According to DFT-HSE06, tetragonal GeSi4Sn(100) (#119) (H-capped slab of thickness 4.0 Å) has an electron affinity of 2.89 eV. At the DFT-HSE06 level, tetragonal InScSr(100) (#129) (9.8 Å thick layer) shows an electron affinity of 3.01 eV. At the DFT-r2SCAN level, tetragonal KNa2Se4V(100) (#121) (3.7 Å thick layer) shows an electron affinity of 3.95 eV. According to DFT-r2SCAN, monoclinic GeO4Si(010) (#7) (21.2 Å thick layer) has an electron affinity of 4.80 eV.